[r2SCAN+rVV10] Rb3PdO2 (space group #58): net moment = 0.00 μB/atom
[r2SCAN] La2IrPdAu (space group #129): unscreened plasma energy of free electrons = 3.83 eV, least unscreened plasma energy over polarisations = 2.64 eV, lowest plasmon = 10.98 eV, sunlight absorbed by an opaque piece = 47 %, daylight through a 10 nm film = 23 %, width of hyperbolic range = 0.00 eV